Simulation summary

ScPb2TaO6 (space group Amm2), +2.4% biaxial strain in the (010) plane; SevenNet-l3i5 (machine-learned potential); softest optical mode frequency at q = 0 (negative if unstable) 44.37 cm⁻¹
fluorite-type cobalt disilicide; GGA-PBE; softest optical mode frequency at q = 0 (negative if unstable) 331.1 cm⁻¹
HfZrC2 (space group P4/mmm); PET-OMAD-S (machine-learned potential); softest optical mode frequency at q = 0 (negative if unstable) 162.8 cm⁻¹
phosphorus triiodide (PI3), free-standing 2D crystal; PET-MAD-S 1.6 (machine-learned potential); softest optical mode frequency at q = 0 (negative if unstable) -113.8 cm⁻¹
AlB2-type YB2 (space group P6/mmm), +2.4% biaxial strain in the (0001) plane, other dimensions held; PET-OMat-S (machine-learned potential); softest optical mode frequency at q = 0 (negative if unstable) 330.7 cm⁻¹
LiSbTi2S6 (space group R3); SevenNet-l3i5 (machine-learned potential); softest optical mode frequency at q = 0 (negative if unstable) 59.21 cm⁻¹
HfPtSi (space group Pnma), +1% biaxial strain in the (001) plane; PET-OMat-S+D3(BJ) (machine-learned potential); softest optical mode frequency at q = 0 (negative if unstable) 80.86 cm⁻¹
W2CrO9 (space group Cmmm); GGA-PBE; softest optical mode frequency at q = 0 (negative if unstable) -656.0 cm⁻¹
GeSSe (space group P3m1); r²SCAN+rVV10; softest optical mode frequency at q = 0 (negative if unstable) 150.6 cm⁻¹
SnPtSe4, free-standing 2D crystal; optB88-vdW; softest optical mode frequency at q = 0 (negative if unstable) 77.95 cm⁻¹
gallium(III) oxide (Ga2O3) (space group R3m); GGA-PBE; softest optical mode frequency at q = 0 (negative if unstable) 120.3 cm⁻¹
BC2N (space group P222_1), at 4 GPa; GGA-PBE; softest optical mode frequency at q = 0 (negative if unstable) 690.4 cm⁻¹; mean electronic dielectric constant ε∞ 5.635